First-principles data

Within r²SCAN+SOC, SnSeS in Pmn2₁ is found to have a SOC-induced valence-band spin splitting of 0.00 meV, a valence-band spin-splitting strength αv of 0.12 eV Å, a conduction-electron spin splitting of 14 meV and a spin-splitting parameter α of the conduction band of 0.40 eV Å.